Simulation summary

formula & symmetry & system & theory & remark & result \\
\hline
Pt2CuAl4 & R-3m & - & MACE-MPA-0 (machine-learned potential) & - & frequency of the lowest Γ-point optical mode (negative values denote imaginary frequencies) 60.82 cm-1 \\
Ni5PdAl2 & I4/mmm & - & GGA-PBEsol & - & frequency of the lowest Γ-point optical mode (negative values denote imaginary frequencies) 102.2 cm-1 \\
tetragonal Sn$_{3}$AgNi$_{4}$Ca$_{2}$ & P$\bar{4}$m2 & - & PET-OMat-S (machine-learned potential) & - & frequency of the lowest Γ-point optical mode (negative values denote imaginary frequencies) -32.47 cm-1 \\
TaS$_{2}$ & - & free-standing 2D crystal & LDA & - & frequency of the lowest Γ-point optical mode (negative values denote imaginary frequencies) 223.5 cm-1 \\
cubic Zn$_{8}$IrCu$_{3}$ & Pm$\bar{3}$m & - & HSE06 & - & frequency of the lowest Γ-point optical mode (negative values denote imaginary frequencies) 56.43 cm-1 \\
monoclinic C$_{7}$H$_{3}$F$_{2}$N & P2$_{1}$/m & - & rVV10 & - & frequency of the lowest Γ-point optical mode (negative values denote imaginary frequencies) 39.81 cm-1 \\
tetragonal ordered ZrW$_{0.5}$Mo$_{0.5}$ & P4mm & - & MACE-MPA-0 (machine-learned potential) & - & frequency of the lowest Γ-point optical mode (negative values denote imaginary frequencies) 100.4 cm-1 \\
orthorhombic Mn$_{2}$NbZr$_{2}$ & Immm & - & r²SCAN & - & frequency of the lowest Γ-point optical mode (negative values denote imaginary frequencies) 123.6 cm-1 \\
tetragonal RuLuSr$_{2}$O$_{6}$ & P4/mmm & - & SevenNet-0 (machine-learned potential) & not the ground state & frequency of the lowest Γ-point optical mode (negative values denote imaginary frequencies) -177.3 cm-1 \\
ThBi & R-3m & +1% uniaxial strain along [0001] & GGA-PBEsol & - & frequency of the lowest Γ-point optical mode (negative values denote imaginary frequencies) 47.64 cm-1 \\
hexagonal Ni$_{7}$Mn & P$\bar{6}$m2 & - & PET-OMat-S (machine-learned potential) & - & frequency of the lowest Γ-point optical mode (negative values denote imaginary frequencies) 138.8 cm-1 \\
orthorhombic ZrLi$_{3}$NaSe$_{2}$S$_{2}$ & Cmm2 & - & GGA-PBEsol & - & frequency of the lowest Γ-point optical mode (negative values denote imaginary frequencies) 66.14 cm-1; strong-absorption edge at α = 10 × 10⁴ cm⁻¹ 3.433 eV; reflectivity at 589 nm 15.73 %; real part of the complex refractive index at 589 nm 2.315; imaginary refractive index (589 nm) 0.000; real part of the complex refractive index at 193 nm 1.497 \\